DFT results

formula	symmetry	system	functional	remark	result
(112̄0) C₂InSbV₄ surface	#187	6.1-Å-thick slab	HISS	doubtful: it includes the strain energy of another functional's geometry	specific surface energy 1.92 J/m²
CInYb₃	#221	In-site Mg, 1 out of 8	r²SCAN	doubtful	electronic DOS in a window of about ±0.4 eV centered on the Fermi energy 5.280 states/eV per atom
Cs₂F₅In	#123	neutral F vacancy (5-fold site), supercell size: 32 atoms	GW (G₀W₀@r2SCAN)	-	calculated largest energy gap near the Fermi level 3.927 eV; calculated energy gap between occupied and unoccupied states 3.698 eV
HgSnS	P21/m	(010) surface, 11.9 Å film	HSE	-	calculated electronic band gap 0.24 eV